At the r2SCAN level, Mn31Si12 [P321] shows a formation energy from the elements of -0.2 eV atom⁻¹.